First-principles data

r²SCAN gives CeTi2Te6 in R-3, rhombohedral a mass per unit volume of 5.72 g/cm³, an energy relative to competing phases of 116 meV per atom and a cohesive energy per atom of 3.94 eV/atom.
r²SCAN gives TaW3B2 in Fmm2 a mass per unit volume of 16.61 g/cm³, an energy relative to competing phases of 70 meV per atom, a cohesive energy per atom of 7.74 eV/atom and a total density of states (TDOS) at EF of 0.44 per eV per atom.
r²SCAN predicts that Cs5ScO2I4 in P-1, triclinic has a mass per unit volume of 3.80 g/cm³, an energy relative to competing phases of 43 meV per atom and a cohesive energy per atom of 3.63 eV/atom.
rev-vdW-DF2 gives PbGa2Br8 in C2/m, monoclinic a mass per unit volume of 4.29 g/cm³ and an energy relative to competing phases of 1 meV per atom.
r²SCAN predicts that Ca2Mn3Sb2O12 in P312 has a mass per unit volume of 4.90 g/cm³ and a cohesive energy per atom of 4.96 eV/atom.
r²SCAN predicts that CeZrAs4 in Pmn21, orthorhombic has a mass per unit volume of 6.98 g/cm³, an energy relative to competing phases of 26 meV per atom, a cohesive energy per atom of 4.56 eV/atom and a total density of states (TDOS) at EF of 0.16 per eV per atom.
r2SCAN+rVV10 gives PdNbS2 in Pmna a mass per unit volume of 5.77 g/cm³, an energy relative to competing phases of 259 meV per atom, a cohesive energy per atom of 5.06 eV/atom and a total density of states (TDOS) at EF of 0.08 per eV per atom.
r²SCAN gives KAg(CN)2 in R-3, rhombohedral a mass per unit volume of 2.44 g/cm³, an energy relative to competing phases of 203 meV per atom and a cohesive energy per atom of 4.80 eV/atom. Measurements on KAg(CN)2 (P-31c) find a density of 2.36 g/cm³ (298 K).